Simulation summary

formula	symmetry	case	functional	remark	result
Zn2HgSeTe2	P3m1	substitutional gallium impurity at the zinc site (next to 3 Se and 1 Te), 1 in 8	mBJ	doubtful: the moment doesn't fit the electron count, so bands are partly filled on this k-mesh	cell spin magnetic moment 0.556 μ_B; largest single-site spin moment (m_max) 0.168 μ_B
MgSO4	Pnma	substitutional nitrogen impurity at the oxygen site (site 2 of 3), 6.25% N	mBJ	-	cell spin magnetic moment 1 μ_B; largest single-site spin moment (m_max) 0.611 μ_B
Cd2SSe	P3m1	substitutional arsenic impurity at the selenium site (site 1 of 3), 1 in 9	LDA	doubtful: the moment doesn't fit the electron count, so bands are partly filled on this k-mesh	cell spin magnetic moment 0.555 μ_B; largest single-site spin moment (m_max) 0.242 μ_B
MgGe2Br6	P-3m1	neutral vacancy on the bromine sublattice (site 2 of 3), 36-atom cell	rVV10	doubtful: the moment doesn't fit the electron count, so bands are partly filled on this k-mesh	cell spin magnetic moment 0.778 μ_B; largest single-site spin moment (m_max) 0.119 μ_B
Ge3Br2I4	P-3m1	neutral I vacancy (site 1 of 2), 36-atom cell	LDA	doubtful: the moment doesn't fit the electron count, so bands are partly filled on this k-mesh	cell spin magnetic moment 0.789 μ_B; largest single-site spin moment (m_max) 0.208 μ_B
GaAl5P6	P3m1	neutral vacancy on the aluminum sublattice (site 5 of 5), 36-atom cell	r2SCAN	doubtful: the moment doesn't fit the electron count, so bands are partly filled on this k-mesh	cell spin magnetic moment 1.125 μ_B; largest single-site spin moment (m_max) 0.300 μ_B
MgZn3O4	Cm	substitutional copper impurity at the magnesium site (site 2 of 2), 1 in 4	r2SCAN	-	cell spin magnetic moment 1 μ_B; largest single-site spin moment (m_max) 0.663 μ_B
HfZrGe2O8	C2	Sb substituting for Ge (site 2 of 2), 1 in 4	r2SCAN	-	cell spin magnetic moment 1 μ_B; largest single-site spin moment (m_max) 0.270 μ_B
GeSiO4	P2_1	neutral vacancy on the germanium sublattice, 24-atom cell	PBEsol	-	cell spin magnetic moment 4 μ_B; largest single-site spin moment (m_max) 0.755 μ_B
MgZn7O8	Pm	substitutional copper impurity at the zinc site (site 7 of 7), 14.3% Cu	PBE+U	-	cell spin magnetic moment 1 μ_B; largest single-site spin moment (m_max) 0.796 μ_B
HfO2	Pbca	P substituting for O (4-fold site), 1 in 32	r2SCAN+D3(BJ)	-	cell spin magnetic moment 1 μ_B; largest single-site spin moment (m_max) 0.339 μ_B
CaV2O6	C2/m	neutral vacancy on the oxygen sublattice (site 3 of 3), 27-atom cell	PBE	-	cell spin magnetic moment 2 μ_B
GaAlPAs	Pmm2	neutral native arsenic interstitial, 32-atom cell	LDA	-	cell spin magnetic moment 0.926 μ_B; largest single-site spin moment (m_max) 0.301 μ_B
Ga4P2AsSb	R3m	substitutional tin impurity at the antimony site, 1 in 4	LDA	doubtful	cell spin magnetic moment 0.002 μ_B; largest single-site spin moment (m_max) 0.000 μ_B
In3PSb2	Cm	neutral P vacancy, 30-atom cell	PBEsol	doubtful	cell spin magnetic moment 0.116 μ_B; largest single-site spin moment (m_max) 0.011 μ_B
SnO	Pmn21	Cl substituting for O, 1 in 16	revPBE+D3	doubtful: the moment doesn't fit the electron count, so bands are partly filled on this k-mesh	cell spin magnetic moment 0.556 μ_B; largest single-site spin moment (m_max) 0.183 μ_B